Compound, Symmetry, Case, Theory, E_vac − EF [eV]
CeMgTl (10-10) surface, "P-62m, No. 189", Ce termination above Tl, r²SCAN, 3.02
FeNi3, C2/m, "(20-1) surface, ending in half a plane of Fe over Ni", r²SCAN, 4.30
AgCu4Tb (100) surface, "F-43m, No. 216", a half-occupied layer of Ag termination above 2 Cu, r²SCAN, 4.27
B9MgN (01-12) surface, "R-3m, No. 166", Mg (out of MgN) termination above N (out of MgN) and B, r²SCAN, 4.28